With PBEsol, we obtain for Re4As6S3 (R3m) a lattice constant a of 6.968 Å, a lattice constant c of 17.13 Å, a density of 8.926 g/cm³, a mean distance to the nearest neighbour of 2.383 Å, a shortest distance from S to its first shell of neighbours of 2.318 Å and a longest distance from S to its first shell of neighbours of 2.334 Å. With PBEsol, we obtain for intermetallic NiCu2Sn (P-6m2) a density of states within about 0.2 eV of the Fermi level of 0.601 states/eV per atom and a mean Fermi velocity of 5.650 10⁵ m/s.